DFT results

compound & space group & functional & result \\
\hline
orthorhombic Ni$_{2}$Pt$_{5}$Ge & Pbam, #55 & DFT (r2SCAN) & DOS at the Fermi level 0.42 per eV per atom \\
monoclinic Cs$_{2}$CaZn$_{2}$S$_{4}$ & C2/m, #12 & r2SCAN+rVV10 & V$_{zz}$(Cs) -7.75 ×10²¹ V/m²; quadrupole asymmetry parameter for cesium 0.26; absolute value of eQV_zz/h at the cesium nucleus 0.643 MHz; highest-frequency Cs NQR line 0.137 MHz; V$_{zz}$(Ca) 3.65 ×10²¹ V/m²; quadrupole asymmetry parameter for calcium 0.07 \\
trigonal ScTiSbO$_{6}$ & P$\bar{3}$1c, #163 & DFT (r2SCAN) & G 90.2 GPa; Young's modulus (Y) 232 GPa; negative ratio of transverse to axial strain 0.28; density 5.02 g/cm^3; K 174 GPa; universal anisotropy index (5G_V/G$_{R}$ + K$_{V}$/K$_{R}$ − 6) 0.24 \\
orthorhombic V$_{12}$Si$_{3}$P & Pmmm, #47 & DFT (r2SCAN) & magnetic polarization J 0.10 T; electron spin polarisation at ε$_{F}$ -28 % \\
trigonal CsTlNiBr$_{6}$ & P312, #149 & r2SCAN+U+rVV10 & formation energy per atom -0.92 eV atom⁻¹ \\
Tutton salt Rb$_{2}$Co(SeO$_{4}$)$_{2}$·6H$_{2}$O & - & hybrid DFT (HSE06) & magnitude of the largest Co magnetic moment within atomic spheres 2.65 μ_B \\
orthorhombic Mg$_{5}$Pd$_{6}$Sn & Cmmm, #65 & DFT (r2SCAN) & λ at the reflectance dip 410 nm; reflectance at the dip 38 % \\
tetragonal CaMg$_{30}$NbO$_{32}$ & P4/mmm, #123 & DFT (r2SCAN) & number of 4d electrons per niobium atom in filled states 3.9; band center ε_4d − E$_{VBM}$ of occupied Nb states -2.38 eV; number of 2p electrons per oxygen atom in filled states 5.5; band center ε_2p − E$_{VBM}$ of occupied O states -6.11 eV \\
MgCd3Se4 & P-43m & r2SCAN+rVV10 shifted to the HSE06 gap & refractive index in the long-wavelength limit 2.37; electronic contribution to the dielectric constant 5.60; real refractive index (589 nm) 2.67; photon energy at which the direct absorption coefficient reaches 1 μm⁻¹ 2.06 eV; computed blueshift of the absorption onset from the bandgap 0.02 eV; photon energy at which the direct absorption coefficient reaches 10 μm⁻¹ 3.28 eV \\
Ni2AlO2(BO3) & Pbam & r2SCAN+U & number of 2p electrons per oxygen atom in filled states 5.1; band center ε_2p − E$_{VBM}$ of occupied O states -3.82 eV \\
monoclinic C$_{6}$H$_{8}$AgBrN$_{2}$ & P2$_{1}$/c, #14 & r2SCAN+rVV10 & average Bader volume per Ag atom 21.7 Å³; average Bader volume per C atom 9.8 Å³; average Bader volume per N atom 13.7 Å³; average Bader volume per H atom 5.6 Å³; average Bader volume per Br atom 37.6 Å³ \\
tetragonal Ta$_{2}$WRh & P4/mmm, #123 & DFT (r2SCAN) & unscreened plasma frequency 5.03 eV; RMS Fermi velocity 4.99 ×10⁵ m/s; resistivity–mean free path product (ρλ) 10.1 ×10⁻¹⁶ Ω m²; smallest principal plasma frequency 4.88 eV; largest principal value of ω$_{p}$ 5.11 eV; ρλ product along the best axis 9.74 ×10⁻¹⁶ Ω m² \\
trigonal NaBiVCl$_{6}$ & P$\bar{3}$1c, #163 & r2SCAN+U+rVV10 & magnetic polarization J 0.15 T \\
Ca3InAl & Cmcm & DFT (r2SCAN) & G 18.3 GPa; Young's modulus (Y) 45.6 GPa; negative ratio of transverse to axial strain 0.25; density 2.89 g/cm^3; K 29.8 GPa; universal anisotropy index (5G_V/G$_{R}$ + K$_{V}$/K$_{R}$ − 6) 2.6 \\
triclinic Ca$_{2}$AgTeO$_{6}$ & P1, #1 & DFT (r2SCAN) & C$_{24}$ -26.9 GPa; C$_{25}$ 13.4 GPa; C$_{26}$ -0.8 GPa; C$_{34}$ -16.7 GPa; C$_{35}$ -10.6 GPa; C$_{36}$ -0.2 GPa \\
Na3ScI4Br2 & C2 & r2SCAN+rVV10 & absolute value of eQV_zz/h at the bromine nucleus 71.8 MHz; highest-frequency Br NQR line 38.0 MHz \\